- CoMn4Ni3Te4 in P-43m: DFT (PBE) maximum magnetic moment on an individual atom 3.83 Bohr magnetons, saturation magnetisation μ_0M_s 1.04 T, spin polarization ratio at the Fermi energy (absolute value) 84 %, energy of the lowest non-ferromagnetic order relative to the ferromagnetic state 9.7 meV per magnetic atom
- FeLiMnO3 in C2221: r²SCAN+U maximum magnetic moment on an individual atom 3.95 Bohr magnetons, saturation magnetisation μ_0M_s 0.00 T, energy of the lowest non-ferromagnetic order relative to the ferromagnetic state -250 meV per magnetic atom
- AsFeGe2 in I212121: r2SCAN meta-GGA maximum magnetic moment on an individual atom 3.06 Bohr magnetons, saturation magnetisation μ_0M_s 0.00 T, spin polarization ratio at the Fermi energy (absolute value) 0.0 %, energy of the lowest non-ferromagnetic order relative to the ferromagnetic state -21 meV per magnetic atom
- CsF4V in Pmmn: r²SCAN+U (remark: the magnetic order is undecided) maximum magnetic moment on an individual atom 1.50 Bohr magnetons, saturation magnetisation μ_0M_s 0.00 T, energy of the lowest non-ferromagnetic order relative to the ferromagnetic state -2 meV per magnetic atom